crystal	symmetry	case	functional	vacuum work function [eV]
TaRuSi	Pnma	(010) surface, 3.8 Å film	BEEF-vdW	4.87
La-Ir-Sn compound LaIrSn3	-	(100)-oriented slab, film thickness ~10 Å, plane indexed on the ordered lattice, Cd replacing the outermost Sn atoms	DFT-HSE06	3.72